Simulation summary

1. NbVC (space group C2/m), (010) surface, 4.5 Å film: hybrid DFT (HSE06) electronic density of states near the Fermi level (within about 0.2 eV) 0.430 states/eV per atom
2. ZnW2Ti3, (110) film, about 9 Å thick: HSEsol electronic density of states near the Fermi level (within about 0.2 eV) 0.852 states/eV per atom
3. WTaN2(110) surface (space group Cmc2_1), 12.2 Å film: DFT (r2SCAN) electronic density of states near the Fermi level (within about 0.2 eV) 0.375 states/eV per atom
4. TaGe (space group P2_13): r2SCAN+SOC electronic density of states near the Fermi level (within about 0.2 eV) 0.323 states/eV per atom
5. Cr3WV2 (space group Cmmm): DFT (r2SCAN) electronic density of states near the Fermi level (within about 0.2 eV) 0.582 states/eV per atom
6. YPo (space group Fm-3m): r2SCAN+rVV10 electronic density of states near the Fermi level (within about 0.2 eV) 0.630 states/eV per atom, mean magnitude of the group velocity on the Fermi surface 7.395 10⁵ m/s
7. Y6Al2C (space group Fm-3m), (111) surface, 16.6 Å film: hybrid DFT (HSE06) electronic density of states near the Fermi level (within about 0.2 eV) 0.530 states/eV per atom
8. ScCo2 (space group P63/mmc), (10-10) surface, 4.1 Å film: DFT (r2SCAN) (remark: doubtful) electronic density of states near the Fermi level (within about 0.2 eV) 0.572 states/eV per atom
9. Co2CaB2N(100) surface (space group I4/mmm), 3.4 Å film: DFT (PBEsol) electronic density of states near the Fermi level (within about 0.2 eV) 0.744 states/eV per atom, near-E_F spin polarization -69.90 %, largest local magnetic moment (spin contribution) 0.659 Bohr magnetons
10. Al4GaAg2(11-20) surface (space group R-3m), 7.5 Å film: DFT-LDA (remark: doubtful) electronic density of states near the Fermi level (within about 0.2 eV) 0.311 states/eV per atom
11. InAg3Ca(100) surface (space group I4mm), 8.2 Å film: N12 (remark: doubtful) electronic density of states near the Fermi level (within about 0.2 eV) 0.515 states/eV per atom
12. Ba4AsP (space group P4/mmm), (101) surface, 4.4 Å film: DFT (r2SCAN) electronic density of states near the Fermi level (within about 0.2 eV) 1.823 states/eV per atom
13. TaHfTiSe6 (space group Cm): optB88-vdW electronic density of states near the Fermi level (within about 0.2 eV) 0.418 states/eV per atom
14. CuIrHfSc (space group F-43m): r2SCAN+D3(BJ) electronic density of states near the Fermi level (within about 0.2 eV) 0.621 states/eV per atom, mean magnitude of the group velocity on the Fermi surface 4.279 10⁵ m/s
15. Zr3PdAu2Zn3 (space group P-62m), (10-10) surface, 19.3 Å film: DFT (r2SCAN) electronic density of states near the Fermi level (within about 0.2 eV) 0.727 states/eV per atom
16. Ga2Cu2Y(100) surface (space group P4/nmm), 8.1 Å film: DFT (r2SCAN) (remark: doubtful) electronic density of states near the Fermi level (within about 0.2 eV) 0.449 states/eV per atom
17. B19 PtV(001) surface (space group Pmma), 4.7 Å film: r2SCAN+SOC electronic density of states near the Fermi level (within about 0.2 eV) 1.253 states/eV per atom
18. CrP (space group I41md), (100) surface, 9.0 Å film: DFT (PBEsol) (remark: doubtful) electronic density of states near the Fermi level (within about 0.2 eV) 0.768 states/eV per atom, near-E_F spin polarization 12.44 %, largest local magnetic moment (spin contribution) 2.708 Bohr magnetons
19. hcp Ni (space group P63/mmc), (11-20) surface, 3.7 Å film: DFT-LDA electronic density of states near the Fermi level (within about 0.2 eV) 1.834 states/eV per atom, near-E_F spin polarization -80.16 %, largest local magnetic moment (spin contribution) 0.744 Bohr magnetons
20. Ru6TiSi5(010) surface (space group Cmmm), 6.2 Å film: DFT (r2SCAN) electronic density of states near the Fermi level (within about 0.2 eV) 0.453 states/eV per atom
21. Sr2PtZn (space group P21/m), (100) surface, 11.5 Å film: HSE12 (remark: doubtful) electronic density of states near the Fermi level (within about 0.2 eV) 0.349 states/eV per atom
22. YAuAgIn, (110) film, about 10 Å thick, with Cu for the outermost Ag: DFT (PBEsol) electronic density of states near the Fermi level (within about 0.2 eV) 0.510 states/eV per atom
23. Sn2AuPd8(001) surface (space group Immm), 12.0 Å film: SG4 electronic density of states near the Fermi level (within about 0.2 eV) 0.532 states/eV per atom
24. AuRh2Hf2(100) surface (space group P4/mbm), 7.4 Å film: hybrid DFT (HSE06) (remark: doubtful) electronic density of states near the Fermi level (within about 0.2 eV) 0.522 states/eV per atom